First-principles data

| Compound | Case | Theory | Remark | Bulk stress σ$_{xx}$ at the same strain (x along the 4.91 Å in-plane cell edge, tension positive) [GPa] | σ$_{22}$ for bulk material strained to match the film (axis 2 in-plane and perpendicular to the 4.91 Å cell edge, tension positive) [GPa] | abs(σ$_{xy}$) of the bulk at equal strain (x ∥ 4.91 Å cell edge, xy = film plane) [GPa] |
|---|---|---|---|---|---|---|
| freestanding (110)-oriented tetragonal Hf$_{0.5}$Zr$_{0.5}$O$_2$ (P42/nmc) thin film with a thickness of 6 cation layers | uncapped, strained -3% along both in-plane axes, Hf and Zr each occupying every other cation plane, face indexed on a 3.6 × 3.6 × 5.2 Å lattice | r²SCAN+rVV10 | not checked against measurements | -18.27 | -14.17 | 0.00 |